Relaxed structures from a DFT study of an extra C atom in amorphous Ta4N

They can include metastable forms, forms that only their symmetry keeps from distorting, and reference structures, such as a clean host or a free molecule. Many lattices were held, and may come from another functional. Learned potentials proposed many of the starting structures, and made any amorphous part.

A cell of the glass with one added C atom (1 C, 20 N and 80 Ta atoms), relaxed in r2SCAN:
101
Lattice="11.1799 0.1747 0.0369 0.1764 11.8456 -0.1034 0.0359 -0.104 11.9278" pbc="T T T"
Ta 8.962 4.405 0.124
Ta 1.742 7.34 0.219
Ta 3.513 4.904 0.268
Ta 4.379 9.57 0.326
Ta 5.115 2.106 0.406
Ta 7.944 6.781 0.788
C 8.971 11.314 0.842
Ta 6.669 11.444 0.75
Ta 1.992 2.337 0.858
Ta 9.977 9.158 1.066
Ta 11.118 11.998 1.138
Ta 8.379 1.708 1.192
Ta 3.504 0.293 1.499
Ta 1.95 9.904 1.724
N 6.066 6.805 1.821
Ta 6.013 4.578 1.938
Ta 10.353 6.203 1.891
Ta 10.802 3.205 1.972
Ta 6.711 8.861 2.146
N 3.974 5.082 2.44
Ta 4.033 7.368 2.425
Ta 1.844 5.104 2.655
Ta 3.887 2.995 2.901
N 6.534 10.988 2.889
Ta 8.643 11.094 2.929
Ta 4.564 10.245 3.037
N 1.626 3.088 3.063
Ta 0.764 7.773 3.116
Ta 6.215 1.416 3.162
Ta 8.451 3.905 3.224
Ta 1.378 1.062 3.37
Ta 9.119 8.528 3.617
Ta 7.017 6.444 3.758
Ta 9.749 1.449 3.879
N 2.477 6.777 3.891
Ta 0.177 10.51 3.858
Ta 0.098 3.622 4.602
Ta 4.206 5.671 4.708
Ta 9.744 6.172 4.807
Ta 6.189 3.657 4.994
N 7.916 4.997 5.037
Ta 2.786 8.639 4.957
Ta 6.556 10.793 5.026
N 4.478 10.026 5.13
Ta 3.271 11.808 5.052
Ta 5.499 8.162 5.21
Ta 2.704 2.834 5.363
Ta 7.728 1.408 5.647
Ta 1.391 6.015 5.622
Ta 10.958 8.614 5.906
Ta 9.248 10.877 5.994
Ta 0.229 0.904 6.117
N 11.351 10.753 6.052
Ta 8.062 8.375 6.161
Ta 9.162 3.709 6.354
Ta 5.197 1.381 6.503
Ta 6.859 5.904 6.743
Ta 4.171 4.064 7.173
Ta 3.85 7.155 7.245
Ta 4.426 10.292 7.208
Ta 1.029 3.579 7.418
Ta 1.6 10.328 7.461
N 1.1 5.692 7.621
Ta 10.071 6.207 7.597
N 10.573 2.48 7.712
Ta 2.845 1.025 7.83
Ta 7.075 11.081 7.929
N 8.061 7.266 7.952
Ta 9.029 1.203 8.131
Ta 7.015 3.532 8.117
N 4.931 0.247 8.306
Ta 0.946 7.795 8.262
N 9.206 11.006 8.309
Ta 6.166 8.302 8.605
Ta 9.318 8.991 8.64
Ta 0.41 0.919 9.017
Ta 4.876 5.601 9.2
Ta 5.029 2.05 9.394
Ta 10.071 3.888 9.368
Ta 1.92 5.636 9.518
Ta 7.811 6.116 9.695
Ta 3.348 8.465 9.724
Ta 2.308 2.95 9.992
N 8.077 4.051 10.041
Ta 5.283 11.039 10.091
N 5.377 8.873 10.449
Ta 7.68 1.947 10.482
Ta 0.523 9.465 10.587
Ta 9.29 11.368 10.616
N 3.472 6.479 10.708
N 4.264 3.383 10.794
Ta 10.319 6.962 10.818
N 9.62 9.15 10.761
N 0.207 11.598 10.756
Ta 2.456 11.525 10.874
Ta 6.239 4.201 11.116
Ta 7.507 8.938 11.115
Ta 10.69 2.053 11.327
N 2.411 9.287 11.512
Ta 5.387 6.951 11.695
Ta 0.641 4.529 11.785

A cell of the glass with one added C atom (1 C, 20 N and 80 Ta atoms), relaxed in r2SCAN:
101
Lattice="11.1799 0.1747 0.0369 0.1764 11.8456 -0.1034 0.0359 -0.104 11.9278" pbc="T T T"
Ta 8.955 4.409 0.143
Ta 1.697 7.369 0.234
Ta 3.486 4.987 0.278
Ta 4.367 9.67 0.281
Ta 4.981 2.248 0.421
Ta 6.561 11.616 0.553
Ta 7.924 6.777 0.791
Ta 1.991 2.372 0.863
Ta 10.068 9.14 1.093
Ta 11.041 0.17 1.284
Ta 8.359 1.79 1.256
Ta 3.4 0.383 1.636
Ta 1.963 9.884 1.745
N 6.054 6.875 1.828
Ta 10.315 6.237 1.92
Ta 10.801 3.258 1.995
Ta 5.99 4.636 1.97
Ta 6.7 8.937 2.027
Ta 4.022 7.425 2.412
N 3.953 5.141 2.458
Ta 1.823 5.16 2.665
N 6.551 11.056 2.715
Ta 8.671 11.139 2.665
Ta 3.867 3.069 2.963
Ta 4.588 10.285 2.988
Ta 6.156 1.427 3.14
N 1.599 3.153 3.084
Ta 0.727 7.795 3.155
Ta 8.441 3.937 3.26
Ta 1.33 1.137 3.411
Ta 9.066 8.612 3.639
Ta 7.018 6.498 3.76
Ta 9.731 1.449 3.865
N 2.469 6.818 3.895
Ta 11.339 10.704 3.862
Ta 0.073 3.674 4.639
Ta 4.209 5.728 4.715
Ta 9.73 6.218 4.823
Ta 2.794 8.68 4.91
Ta 6.623 10.812 4.868
Ta 6.179 3.689 4.998
Ta 3.251 11.81 4.996
N 7.902 5.038 5.054
N 4.489 10.055 5.058
Ta 5.533 8.207 5.223
Ta 2.681 2.869 5.387
Ta 7.71 1.422 5.611
Ta 1.377 6.06 5.635
Ta 10.941 8.65 5.922
Ta 9.246 10.909 5.92
N 11.35 10.77 6.044
Ta 0.2 0.908 6.12
Ta 8.06 8.399 6.194
Ta 9.136 3.713 6.385
Ta 5.192 1.396 6.482
Ta 6.828 5.906 6.761
Ta 4.435 10.26 7.114
Ta 4.167 4.091 7.154
Ta 3.813 7.177 7.243
Ta 1.015 3.596 7.432
Ta 1.606 10.337 7.448
N 1.093 5.717 7.63
Ta 10.064 6.207 7.608
N 10.548 2.489 7.716
Ta 2.834 0.993 7.825
Ta 7.079 11.034 7.804
N 8.042 7.261 7.965
N 4.929 0.225 8.224
Ta 9.012 1.188 8.151
Ta 7.045 3.501 8.166
Ta 0.91 7.812 8.296
N 9.174 11.007 8.383
Ta 6.131 8.282 8.595
Ta 9.28 8.997 8.685
Ta 0.386 0.964 9.026
Ta 4.821 5.531 9.267
Ta 5.006 2.045 9.397
Ta 10.059 3.895 9.385
Ta 1.869 5.658 9.541
Ta 7.807 6.114 9.7
Ta 3.313 8.451 9.729
Ta 5.227 10.961 9.92
Ta 2.296 2.941 10.014
N 8.075 4.03 10.07
N 5.357 8.854 10.434
Ta 7.648 1.912 10.575
Ta 0.5 9.5 10.619
Ta 9.308 11.359 10.635
C 4.254 3.542 10.689
N 3.419 6.53 10.735
Ta 10.285 6.983 10.829
N 9.591 9.197 10.829
N 0.227 11.623 10.763
N 5.825 0.844 10.896
Ta 2.407 11.549 10.913
Ta 6.262 4.257 11.165
Ta 7.47 9.016 11.161
Ta 10.664 2.031 11.373
N 2.397 9.313 11.52
Ta 5.381 7.001 11.674
Ta 0.618 4.546 11.793

A cell of the glass after its guest was taken out (20 N and 80 Ta atoms), relaxed in r2SCAN:
100
Lattice="11.1799 0.1747 0.0369 0.1764 11.8456 -0.1034 0.0359 -0.104 11.9278" pbc="T T T"
Ta 8.93 4.405 0.138
Ta 3.529 4.944 0.243
Ta 1.725 7.344 0.23
Ta 4.365 9.663 0.279
Ta 4.983 2.249 0.476
Ta 6.532 11.616 0.566
Ta 2.082 2.361 0.801
Ta 7.932 6.774 0.795
Ta 10.088 9.126 1.099
Ta 8.361 1.784 1.236
Ta 11.212 12.006 1.174
Ta 3.428 0.364 1.701
Ta 1.971 9.876 1.745
N 6.057 6.878 1.83
Ta 10.326 6.207 1.921
Ta 10.825 3.235 1.958
Ta 6.018 4.637 1.966
Ta 6.714 8.928 2.035
N 3.975 5.13 2.429
Ta 4.029 7.409 2.417
Ta 1.856 5.143 2.621
N 6.561 11.045 2.729
Ta 8.673 11.139 2.654
Ta 3.888 3.066 2.984
Ta 4.606 10.265 2.999
N 1.601 3.151 3.061
Ta 0.745 7.783 3.149
Ta 6.175 1.412 3.169
Ta 8.454 3.932 3.261
Ta 1.33 1.143 3.39
Ta 9.077 8.606 3.637
Ta 9.726 1.451 3.846
Ta 7.021 6.498 3.763
N 2.48 6.794 3.894
Ta 11.341 10.704 3.853
Ta 11.237 3.842 4.642
Ta 4.211 5.715 4.721
Ta 9.724 6.215 4.839
Ta 2.795 8.667 4.923
Ta 6.621 10.819 4.888
Ta 6.178 3.687 5.014
Ta 3.28 11.837 4.97
N 7.896 5.032 5.055
N 4.486 10.06 5.073
Ta 5.534 8.21 5.233
Ta 2.683 2.885 5.386
Ta 7.709 1.427 5.616
Ta 1.372 6.05 5.625
Ta 10.954 8.654 5.922
Ta 9.252 10.912 5.924
N 0.18 10.603 6.002
Ta 0.194 0.916 6.101
Ta 8.071 8.403 6.192
Ta 9.128 3.713 6.384
Ta 5.193 1.411 6.523
Ta 6.845 5.918 6.755
Ta 4.424 10.279 7.128
Ta 4.124 4.066 7.225
Ta 3.818 7.18 7.242
Ta 0.988 3.599 7.428
Ta 1.609 10.335 7.45
N 1.096 5.718 7.629
Ta 10.067 6.22 7.616
N 10.52 2.5 7.705
Ta 2.794 0.996 7.785
Ta 7.078 11.04 7.824
N 8.055 7.27 7.97
Ta 8.993 1.19 8.154
Ta 6.971 3.496 8.174
N 4.906 0.262 8.262
Ta 0.917 7.809 8.296
N 9.174 11.014 8.385
Ta 6.155 8.314 8.589
Ta 9.292 9.002 8.687
Ta 0.367 0.988 9.014
Ta 4.853 5.595 9.22
Ta 4.895 2.085 9.441
Ta 10.031 3.903 9.385
Ta 1.927 5.629 9.526
Ta 7.806 6.122 9.704
Ta 3.322 8.456 9.729
Ta 5.241 10.966 9.927
Ta 2.211 2.89 9.997
N 8.038 4.03 10.067
N 5.367 8.854 10.433
Ta 7.587 1.915 10.573
Ta 0.503 9.499 10.627
N 3.451 6.519 10.724
Ta 9.299 11.371 10.657
N 0.229 11.616 10.742
Ta 10.291 6.984 10.825
N 9.592 9.205 10.835
N 5.765 0.863 10.913
Ta 2.39 11.585 10.932
Ta 6.222 4.286 11.147
Ta 7.474 9.022 11.172
Ta 10.674 2.038 11.36
N 2.396 9.307 11.521
Ta 5.38 6.994 11.69
Ta 0.626 4.536 11.763

A cell of the glass with one added C atom (1 C, 20 N and 80 Ta atoms), relaxed in r2SCAN:
101
Lattice="11.1799 0.1747 0.0369 0.1764 11.8456 -0.1034 0.0359 -0.104 11.9278" pbc="T T T"
Ta 8.991 4.405 0.102
Ta 1.766 7.334 0.207
Ta 3.535 4.899 0.251
Ta 4.404 9.585 0.302
Ta 5.131 2.103 0.389
Ta 6.719 11.456 0.692
Ta 2.012 2.335 0.847
Ta 7.963 6.775 0.778
N 9.052 11.346 0.836
Ta 10.002 9.155 1.062
Ta 10.976 0.169 1.237
Ta 8.417 1.711 1.181
Ta 3.518 0.299 1.483
Ta 1.971 9.906 1.703
N 6.082 6.81 1.803
Ta 6.029 4.577 1.926
Ta 10.374 6.2 1.881
Ta 10.827 3.215 1.956
Ta 6.727 8.872 2.108
N 3.995 5.081 2.422
Ta 4.051 7.379 2.404
Ta 1.868 5.108 2.635
N 6.557 11.002 2.844
Ta 3.91 2.992 2.885
Ta 8.669 11.11 2.88
Ta 4.587 10.254 3.013
Ta 6.25 1.42 3.135
N 1.65 3.095 3.051
Ta 0.781 7.775 3.102
Ta 8.47 3.908 3.203
Ta 1.406 1.068 3.36
Ta 9.123 8.557 3.605
Ta 7.04 6.45 3.734
Ta 0.196 10.513 3.839
Ta 9.772 1.458 3.864
N 2.501 6.785 3.87
Ta 0.119 3.63 4.588
Ta 4.229 5.679 4.687
Ta 9.759 6.185 4.789
Ta 2.811 8.651 4.933
Ta 6.211 3.662 4.973
N 7.937 5.005 5.015
Ta 6.592 10.794 4.985
Ta 3.293 11.806 5.041
N 4.509 10.032 5.106
Ta 5.527 8.17 5.184
Ta 2.727 2.843 5.345
Ta 7.748 1.41 5.625
Ta 1.415 6.028 5.602
Ta 10.978 8.622 5.888
N 0.182 10.589 5.998
Ta 9.266 10.882 5.964
Ta 0.241 0.909 6.096
Ta 8.085 8.377 6.15
Ta 9.179 3.714 6.338
Ta 5.227 1.382 6.485
Ta 6.877 5.908 6.721
Ta 4.194 4.071 7.154
Ta 3.869 7.162 7.226
Ta 4.459 10.296 7.182
Ta 1.048 3.597 7.394
Ta 1.637 10.337 7.415
N 1.128 5.706 7.6
Ta 10.095 6.209 7.574
N 10.581 2.497 7.679
Ta 2.879 1.04 7.81
N 8.083 7.265 7.935
Ta 7.108 11.066 7.906
Ta 9.044 1.204 8.119
Ta 7.037 3.543 8.096
Ta 0.968 7.808 8.237
N 4.968 0.244 8.283
N 9.227 11.008 8.312
Ta 6.182 8.301 8.583
Ta 9.345 8.99 8.629
Ta 0.442 0.958 8.968
Ta 4.897 5.606 9.182
Ta 10.081 3.898 9.34
Ta 5.075 2.042 9.375
Ta 1.945 5.649 9.5
Ta 7.835 6.122 9.679
Ta 3.366 8.475 9.709
Ta 2.357 2.953 9.97
N 8.098 4.055 10.024
Ta 5.333 11.035 10.072
N 5.391 8.868 10.427
Ta 7.703 1.95 10.476
Ta 0.533 9.456 10.591
Ta 9.316 11.371 10.615
N 3.494 6.484 10.692
C 0.257 11.582 10.727
N 4.304 3.394 10.762
Ta 10.33 6.96 10.814
N 9.62 9.169 10.766
Ta 2.471 11.565 10.838
Ta 6.265 4.203 11.099
Ta 7.518 8.911 11.082
Ta 10.728 2.049 11.291
N 2.434 9.293 11.492
Ta 5.401 6.949 11.679
Ta 0.669 4.531 11.764

A cell of the glass after its guest was taken out (20 N and 80 Ta atoms), relaxed in r2SCAN:
100
Lattice="11.1799 0.1747 0.0369 0.1764 11.8456 -0.1034 0.0359 -0.104 11.9278" pbc="T T T"
Ta 8.983 4.402 0.086
Ta 3.522 4.909 0.234
Ta 1.735 7.37 0.151
Ta 4.428 9.565 0.313
Ta 5.12 2.09 0.369
Ta 1.935 2.222 0.703
Ta 6.712 11.432 0.748
Ta 7.974 6.775 0.772
N 8.995 11.364 0.875
Ta 10.02 9.195 1.052
Ta 8.349 1.737 1.197
Ta 10.901 0.2 1.27
Ta 3.543 0.287 1.51
Ta 1.945 9.942 1.65
Ta 10.393 6.202 1.847
N 6.094 6.801 1.811
Ta 10.817 3.201 1.915
Ta 6.029 4.574 1.927
Ta 6.729 8.863 2.139
N 3.985 5.07 2.398
Ta 4.066 7.373 2.412
Ta 1.85 5.101 2.605
Ta 3.871 2.98 2.825
N 6.542 10.98 2.906
Ta 8.649 11.12 2.923
N 1.634 3.087 2.999
Ta 4.58 10.227 3.04
Ta 0.796 7.792 3.077
Ta 6.212 1.406 3.169
Ta 8.474 3.901 3.203
Ta 1.388 1.072 3.326
Ta 9.162 8.546 3.588
Ta 7.035 6.447 3.749
N 2.495 6.773 3.848
Ta 0.178 10.529 3.82
Ta 9.773 1.472 3.885
Ta 0.121 3.634 4.586
Ta 4.228 5.665 4.667
Ta 9.778 6.178 4.769
Ta 2.787 8.612 4.95
Ta 6.222 3.653 4.978
N 7.946 4.996 5.021
Ta 6.57 10.779 5.038
Ta 3.262 11.8 5.025
N 4.464 10.02 5.146
Ta 5.498 8.159 5.219
Ta 2.733 2.849 5.308
Ta 1.423 6.016 5.578
Ta 7.759 1.393 5.666
Ta 10.995 8.633 5.887
N 0.29 10.574 5.976
Ta 9.3 10.881 5.999
Ta 0.249 0.912 6.136
Ta 8.101 8.376 6.128
Ta 9.184 3.711 6.33
Ta 5.208 1.376 6.467
Ta 6.856 5.913 6.721
Ta 4.213 4.066 7.135
Ta 3.839 7.119 7.231
Ta 4.386 10.32 7.23
Ta 1.063 3.604 7.38
N 1.163 5.713 7.587
Ta 10.116 6.218 7.563
Ta 1.518 10.391 7.642
N 10.644 2.48 7.728
Ta 2.878 1.103 7.768
N 8.085 7.276 7.916
Ta 7.097 11.126 7.893
Ta 7.071 3.534 8.099
Ta 9.124 1.182 8.19
N 4.946 0.261 8.289
Ta 0.955 7.799 8.286
N 9.204 11.005 8.303
Ta 6.182 8.318 8.559
Ta 9.353 8.999 8.626
Ta 0.592 0.967 9.047
Ta 4.91 5.604 9.184
Ta 10.059 3.881 9.319
Ta 5.073 2.069 9.354
Ta 1.971 5.649 9.492
Ta 7.835 6.14 9.663
Ta 3.391 8.484 9.713
Ta 2.414 2.992 9.975
N 8.091 4.064 10.017
Ta 5.378 11.042 10.092
N 5.414 8.869 10.424
Ta 7.677 1.937 10.459
Ta 0.55 9.595 10.591
N 3.514 6.483 10.698
Ta 9.209 11.367 10.664
N 4.335 3.43 10.751
Ta 10.335 7.006 10.797
N 9.646 9.178 10.767
Ta 2.664 11.473 10.756
Ta 6.274 4.209 11.113
Ta 7.535 8.895 11.074
Ta 10.572 1.956 11.247
N 2.452 9.295 11.494
Ta 0.644 4.496 11.707
Ta 5.423 6.947 11.684

A cell of the glass with one added C atom (1 C, 20 N and 80 Ta atoms), relaxed in r2SCAN:
101
Lattice="11.1799 0.1747 0.0369 0.1764 11.8456 -0.1034 0.0359 -0.104 11.9278" pbc="T T T"
Ta 8.971 4.38 0.104
Ta 1.751 7.318 0.199
Ta 3.517 4.875 0.253
Ta 4.392 9.551 0.305
Ta 5.112 2.081 0.391
Ta 6.708 11.428 0.687
Ta 7.951 6.749 0.777
N 9.052 11.346 0.847
Ta 1.99 2.319 0.86
Ta 9.979 9.159 1.04
Ta 11.162 12.002 1.128
Ta 8.402 1.692 1.184
Ta 3.504 0.271 1.483
Ta 1.95 9.882 1.69
N 6.072 6.785 1.803
Ta 6.013 4.55 1.929
Ta 10.357 6.197 1.871
Ta 10.807 3.201 1.963
Ta 6.719 8.851 2.102
N 3.978 5.058 2.422
Ta 4.04 7.356 2.405
Ta 1.851 5.087 2.638
N 6.539 10.978 2.847
Ta 3.895 2.967 2.889
Ta 8.653 11.095 2.88
Ta 4.569 10.227 3.014
Ta 6.236 1.394 3.132
N 1.635 3.074 3.059
Ta 0.771 7.754 3.101
Ta 8.45 3.883 3.203
Ta 1.385 1.05 3.368
Ta 9.116 8.53 3.595
Ta 7.028 6.428 3.734
Ta 0.181 10.496 3.836
Ta 9.757 1.438 3.872
N 2.487 6.76 3.87
Ta 0.104 3.604 4.598
Ta 4.214 5.652 4.686
Ta 9.754 6.151 4.78
Ta 2.794 8.62 4.934
Ta 6.193 3.637 4.972
N 7.923 4.979 5.014
Ta 6.575 10.765 4.988
Ta 3.271 11.779 5.045
N 4.487 10.006 5.106
Ta 5.51 8.144 5.187
Ta 2.71 2.816 5.35
Ta 7.727 1.387 5.626
Ta 1.405 5.992 5.604
Ta 10.966 8.597 5.879
Ta 9.246 10.86 5.945
N 11.341 10.736 6.033
Ta 0.227 0.881 6.107
Ta 8.075 8.346 6.141
Ta 9.161 3.685 6.335
Ta 5.199 1.358 6.485
Ta 6.855 5.88 6.72
Ta 4.175 4.043 7.156
Ta 3.856 7.13 7.222
Ta 4.436 10.274 7.182
Ta 1.032 3.552 7.405
Ta 1.602 10.304 7.434
N 1.108 5.663 7.599
Ta 10.079 6.179 7.569
N 10.572 2.448 7.697
Ta 2.849 1.008 7.82
N 8.065 7.24 7.928
Ta 7.076 11.05 7.895
Ta 9.016 1.176 8.118
Ta 7.018 3.517 8.098
Ta 0.96 7.769 8.222
N 4.939 0.222 8.285
N 9.198 10.99 8.295
Ta 6.161 8.274 8.568
Ta 9.32 8.98 8.618
Ta 0.399 0.862 8.995
Ta 4.879 5.576 9.183
Ta 10.077 3.851 9.346
Ta 5.048 2.023 9.375
Ta 1.925 5.616 9.5
Ta 7.819 6.091 9.671
Ta 3.354 8.44 9.7
Ta 2.319 2.915 9.982
N 8.083 4.026 10.023
Ta 5.292 11.017 10.074
N 5.363 8.843 10.414
Ta 7.688 1.922 10.471
Ta 0.545 9.472 10.549
Ta 9.265 11.306 10.632
N 3.475 6.455 10.689
N 4.276 3.36 10.771
Ta 10.323 6.954 10.804
C 9.62 9.121 10.753
N 11.369 11.752 10.781
Ta 2.467 11.518 10.877
Ta 6.248 4.175 11.102
Ta 7.464 8.891 11.067
Ta 10.722 2.039 11.309
N 2.426 9.266 11.491
Ta 5.385 6.913 11.683
Ta 0.648 4.512 11.766

A cell of the glass after its guest was taken out (20 N and 80 Ta atoms), relaxed in r2SCAN:
100
Lattice="11.1799 0.1747 0.0369 0.1764 11.8456 -0.1034 0.0359 -0.104 11.9278" pbc="T T T"
Ta 8.96 4.382 0.103
Ta 3.531 4.88 0.249
Ta 1.741 7.3 0.198
Ta 4.363 9.547 0.304
Ta 5.122 2.08 0.367
Ta 8.015 6.838 0.72
Ta 6.67 11.412 0.721
N 9.014 11.279 0.809
Ta 1.997 2.324 0.864
Ta 10.021 9.128 1.058
Ta 11.127 11.969 1.129
Ta 8.39 1.691 1.199
Ta 3.499 0.281 1.459
Ta 1.948 9.869 1.706
N 6.117 6.782 1.767
Ta 6.039 4.563 1.898
Ta 10.366 6.172 1.889
Ta 10.805 3.182 1.964
Ta 6.704 8.852 2.117
N 3.997 5.058 2.406
Ta 4.05 7.354 2.388
Ta 1.862 5.074 2.635
Ta 3.91 2.971 2.877
N 6.537 10.973 2.877
Ta 8.648 11.087 2.866
Ta 4.569 10.239 3.01
Ta 6.233 1.398 3.137
N 1.639 3.059 3.053
Ta 0.777 7.746 3.099
Ta 8.459 3.87 3.212
Ta 1.39 1.031 3.358
Ta 9.13 8.532 3.594
Ta 7.043 6.429 3.709
Ta 0.168 10.485 3.83
Ta 9.763 1.418 3.869
N 2.491 6.749 3.862
Ta 0.11 3.612 4.592
Ta 4.22 5.644 4.665
Ta 9.743 6.17 4.798
Ta 2.816 8.611 4.896
Ta 6.199 3.636 4.973
N 7.924 4.983 5.011
Ta 6.579 10.757 5.008
Ta 3.268 11.765 5.037
N 4.503 9.998 5.1
Ta 5.509 8.127 5.173
Ta 2.72 2.805 5.341
Ta 7.733 1.381 5.625
Ta 1.397 5.995 5.6
Ta 10.989 8.601 5.907
N 0.236 10.541 5.986
Ta 9.279 10.86 6.004
Ta 0.246 0.871 6.101
Ta 8.078 8.374 6.156
Ta 9.163 3.692 6.332
Ta 5.204 1.35 6.473
Ta 6.864 5.895 6.715
Ta 4.19 4.043 7.143
Ta 3.802 7.134 7.215
Ta 4.426 10.27 7.175
Ta 1.04 3.552 7.404
Ta 1.621 10.278 7.495
N 1.146 5.677 7.601
Ta 10.069 6.18 7.579
N 10.585 2.454 7.689
Ta 2.844 0.996 7.814
N 8.054 7.253 7.932
Ta 7.086 11.063 7.937
Ta 9.026 1.188 8.096
Ta 7.041 3.541 8.109
N 4.937 0.22 8.282
N 9.232 11.001 8.323
Ta 0.86 7.747 8.355
Ta 6.119 8.277 8.551
Ta 9.3 8.994 8.643
Ta 0.397 0.868 9.006
Ta 4.886 5.594 9.16
Ta 5.042 2.047 9.347
Ta 10.076 3.862 9.344
Ta 1.944 5.596 9.502
Ta 7.837 6.15 9.691
Ta 3.326 8.449 9.707
Ta 2.317 2.906 9.983
N 8.089 4.045 10.02
Ta 5.236 11.052 10.08
N 5.327 8.86 10.405
Ta 7.697 1.914 10.476
Ta 0.468 9.467 10.64
Ta 9.233 11.339 10.6
N 3.483 6.453 10.689
N 4.281 3.367 10.759
Ta 10.374 6.877 10.788
N 11.368 11.769 10.789
Ta 2.431 11.495 10.863
Ta 7.392 8.978 11.026
Ta 6.252 4.18 11.078
Ta 10.711 2.031 11.317
N 2.386 9.272 11.491
Ta 5.401 6.923 11.663
Ta 0.651 4.492 11.776

A cell of the glass with one added C atom (1 C, 20 N and 80 Ta atoms), relaxed in r2SCAN:
101
Lattice="11.1799 0.1747 0.0369 0.1764 11.8456 -0.1034 0.0359 -0.104 11.9278" pbc="T T T"
Ta 8.949 4.379 0.119
Ta 1.718 7.323 0.2
Ta 3.495 4.921 0.265
Ta 4.377 9.619 0.257
Ta 4.981 2.202 0.416
Ta 6.569 11.583 0.537
Ta 7.928 6.747 0.758
Ta 1.975 2.33 0.866
Ta 10.069 9.109 1.07
Ta 8.36 1.759 1.235
Ta 11.221 11.978 1.157
Ta 3.408 0.339 1.596
Ta 1.963 9.846 1.717
N 6.059 6.83 1.794
Ta 6.005 4.584 1.933
Ta 10.317 6.203 1.888
Ta 10.798 3.229 1.979
Ta 6.704 8.898 2.008
N 3.961 5.102 2.424
Ta 4.025 7.383 2.376
Ta 1.825 5.12 2.636
N 6.55 11.024 2.695
Ta 8.673 11.109 2.652
Ta 3.874 3.033 2.938
Ta 4.587 10.247 2.962
Ta 6.164 1.398 3.112
N 1.602 3.113 3.065
Ta 0.732 7.758 3.129
Ta 8.453 3.903 3.236
Ta 1.341 1.089 3.392
Ta 9.069 8.581 3.615
Ta 7.039 6.459 3.72
Ta 9.745 1.408 3.847
Ta 11.346 10.665 3.845
N 2.475 6.779 3.864
Ta 0.086 3.633 4.622
Ta 4.217 5.692 4.677
Ta 9.749 6.185 4.791
Ta 6.63 10.781 4.847
Ta 2.805 8.642 4.877
Ta 6.191 3.662 4.964
N 7.917 5.007 5.027
N 4.502 10.024 5.03
Ta 3.241 11.765 4.987
Ta 5.539 8.165 5.166
Ta 2.692 2.824 5.366
Ta 7.729 1.397 5.582
Ta 1.384 6.024 5.608
Ta 10.949 8.617 5.9
Ta 9.258 10.881 5.906
N 0.186 10.559 5.996
Ta 0.203 0.878 6.107
Ta 8.062 8.384 6.16
Ta 5.197 1.378 6.433
Ta 9.148 3.687 6.361
Ta 6.85 5.884 6.724
Ta 4.18 4.062 7.121
Ta 4.45 10.207 7.089
Ta 3.827 7.142 7.208
Ta 1.032 3.57 7.415
Ta 1.611 10.295 7.442
N 1.107 5.685 7.604
Ta 10.07 6.184 7.576
N 10.564 2.466 7.701
Ta 2.843 0.953 7.817
Ta 7.072 11.058 7.787
N 8.055 7.241 7.933
Ta 9.03 1.161 8.134
Ta 7.04 3.479 8.133
C 4.922 0.208 8.196
Ta 0.906 7.771 8.282
N 9.198 10.987 8.367
Ta 6.142 8.252 8.573
Ta 9.282 8.975 8.66
Ta 0.403 0.95 9.014
Ta 4.861 5.545 9.179
Ta 5.013 2.029 9.382
Ta 10.062 3.864 9.364
Ta 1.895 5.621 9.511
Ta 7.824 6.091 9.671
Ta 3.317 8.423 9.704
Ta 5.188 10.958 9.903
Ta 2.306 2.923 10.009
N 8.077 4.011 10.046
N 5.357 8.818 10.404
Ta 7.653 1.887 10.553
Ta 0.502 9.461 10.603
Ta 9.309 11.329 10.607
N 4.273 3.467 10.719
N 3.454 6.467 10.684
N 0.219 11.588 10.743
Ta 10.29 6.954 10.801
N 9.591 9.167 10.807
N 5.829 0.814 10.88
Ta 2.397 11.508 10.904
Ta 6.252 4.227 11.108
Ta 7.466 8.983 11.135
Ta 10.66 1.997 11.352
N 2.403 9.271 11.498
Ta 5.377 6.949 11.651
Ta 0.621 4.51 11.765
